First-principles data

4H-CSi in P6_3mc, sulfur–vacancy defect pair (S_C–V_C), most favourable atomic arrangement for each defect charge
functional: HSE
remark: its two charges lie on unlike sites or axes; not checked against measurements
trap level Et − Ev (1+/0): 1.69 eV
shift per unit pressure of the (+1/0) defect level measured from the valence band edge, ET − EV: 4 meV/GPa
pressure coefficient of EC − ε(+1/0): -2 meV/GPa